First-principles data

Formula, Symmetry, Case, Functional, In–O nearest-neighbour bond length for charge +1 [Å], "Distance of the In atom from the lattice site, charge +1 [Å]"
monoclinic ZrO2, P21/c, In on Zr's site, HSE06, 2.10, 0.22